Crystal; Symmetry; System; Method; E_vac − EF [eV]
Pd₄Pt₃Hf; Immm, no. 71; (010) slab, film 4.0 angstroms in thickness; r2SCAN+SOC; 4.9